## W₃Si₂O₁₂ in C2/c, monoclinic, temperature: 300
Boltzmann equation in r2SCAN+U results
remark: without scattering by spins
average lattice thermal conductivity at room temperature (r2SCAN+U): 1.39 W/m·K
κ_lat along the lowest-conductivity axis (T = 300 K, BTE, r²SCAN+U): 1.19 W/m·K
ratio of κ_ph along the most conductive direction to that along the least conductive (300 K, Boltzmann equation, r²SCAN+U): 1.37